First-principles data

We ran revPBE on Ni<sub>3</sub>PtPd<sub>2</sub>Au<sub>2</sub> (Fmm2, No. 42) (remark: doubtful: it includes the strain energy of another functional's geometry) and found that its ΔH<sub>mix</sub> relative to Pt<sub>2</sub>PdAu (Pmm2) and Ni<sub>2</sub>PdAu (Pmm2) is -24.20 meV atom⁻¹.